{"formula": "ReS2TaTe2(110) surface", "sg": "Imm2", "case": "15.3 Å film", "xc": "DFT (PBEsol)", "density of states within about 0.2 eV of the Fermi energy [states/eV per atom]": 0.460}
{"formula": "GaSe8Ta4(001) surface", "sg": "F-43m", "case": "5.2 Å film", "xc": "DFT (PBE)", "density of states within about 0.2 eV of the Fermi energy [states/eV per atom]": 0.651}
{"formula": "Ru3Si2VZr3(10-10) surface", "sg": "P-62m", "case": "11.5 Å film", "xc": "DFT (PBE)", "density of states within about 0.2 eV of the Fermi energy [states/eV per atom]": 0.883}
{"formula": "delafossite PdCoO2", "sg": "R-3m", "case": "(10-10) surface, 6.6 Å film", "xc": "r2SCAN meta-GGA", "density of states within about 0.2 eV of the Fermi energy [states/eV per atom]": 0.396}